{"compound": "MgCdZnSe2S", "space_group": "C2", "method": "DFT-r2SCAN", "formation energy [eV/atom]": -1.05}
{"compound": "MgZrZn", "space_group": "P4/nmm", "method": "SOGGA11", "V/N [Å³/atom]": 20.8}
{"compound": "HfGa5", "space_group": "Cmmm", "method": "DFT-HSE06", "remark": "without LO-TO splitting", "highest phonon wavenumber at q = 0 (without LO–TO splitting) [cm⁻¹]": 211}
{"compound": "SrPbF4", "space_group": "R-3m", "method": "DFT-PBEsol", "minimum optical phonon frequency ω_min at the Γ point (imaginary modes negative) [cm⁻¹]": 67.34, "⟨ε∞⟩": 2.835, "direction-averaged lattice contribution to the thermal conductivity at 300 K [W/(m·K)]": 2.474, "basal-plane (⊥ c) lattice thermal conductivity at T = 300 K [W/(m·K)]": 2.600, "lattice thermal conductivity κL along c at 300 K [W/(m·K)]": 2.223, "isotropic average of the lattice thermal conductivity tensor at 300 K in the absence of isotopic disorder [W/(m·K)]": 2.475}
{"compound": "scheelite HfGeO4", "method": "DFT-r2SCAN", "calculated lowest direct band-gap energy E_dir [eV]": 5.134}
{"compound": "Ti3Pd5", "space_group": "P4/mmm", "system": "biaxial ε∥ = +1.6%, (110) plane", "method": "DFT-HSE06", "calculated band gap [eV]": 0.00}
{"compound": "BaMnSb", "space_group": "P4/nmm", "method": "DFT-HSE06", "remark": "not the ground state", "formation energy [eV/atom]": -0.67}
{"compound": "Zr3NiN", "space_group": "Cmcm", "method": "r²SCAN+rVV10", "density of states N(E) averaged over approximately EF ± 0.4 eV [states/eV per atom]": 0.560}